DFT results

[DFT (r2SCAN)] MgSi (P21/m), dilute Sc solute: heat of solution of Sc on Mg's site = -1.62 eV, heat of solution of Sc on Mg's site at saturation = 0.12 eV, change of volume by one atom of Sc on Mg's site = -2.0 Å³